Computed values

Compound, Symmetry, Functional, Plasma frequency [eV], Rms Fermi velocity [×10⁵ m/s], Resistivity times mean free path [×10⁻¹⁶ Ω m²], Lowest plasma frequency [eV], Highest plasma frequency [eV], Resistivity times mean free path along best axis [×10⁻¹⁶ Ω m²]
AgV₂S₄, P3m1, r²SCAN+rVV10, 1.36, 2.01, 53.8, 0.24, 1.66, 36.2
RbAuScTe₃, P2₁/m, r²SCAN+rVV10, 2.30, 4.79, 46.4, 0.25, 3.02, 26.0
LiBa4Tl3, R-3m, r2SCAN meta-GGA, 1.87, 3.10, 48.2, 1.21, 2.13, 37.9
ScTa₂C₂, C2/c, r2SCAN meta-GGA, 3.18, 3.72, 19.7, 2.61, 4.03, 13.1
Sc₅NiRu₄, P4/mmm, r2SCAN meta-GGA, 5.54, 6.00, 10.4, 5.51, 5.59, 10.4
Fe3Ir5, Cmmm, r2SCAN meta-GGA, 3.20, 2.51, 13.9, 3.08, 3.35, 13.3
BaCo2Ga2, Fddd, r2SCAN meta-GGA, 0.54, 1.30, 253, 0.38, 0.67, 170
nickel monoaluminide (NiAl), Pmmn, r2SCAN meta-GGA, 5.45, 5.46, 9.44, 5.19, 5.88, 8.45